First-principles data

At the GGA-PBEsol level, InAl3Sb4 (Pmm2) (+1.6% uniaxial strain along [100], other dimensions held) (remark: doubtful) shows a static dielectric constant of 15.

According to PET-OMat-S (machine-learned potential), Zn2CoY3 (P4/mmm, No. 123) has a shear modulus (Hill average) of 30.80 GPa, a Young's modulus (Hill average) of 79.63 GPa, an elastic constant C11 of 106.8 GPa, an elastic constant C12 of 41.62 GPa, an elastic constant C13 of 46.58 GPa and an elastic constant C33 of 93.75 GPa.

At the GGA-PBEsol level, Al3PAsSb (C222, No. 21) (-1% uniaxial strain along [010]) shows a calculated band gap of 0.9 eV.

At the BEEF-vdW level, RhIr2V (P4/mmm, No. 123) (-1% biaxial strain in the (110) plane) shows a volume of 14 Å³/atom.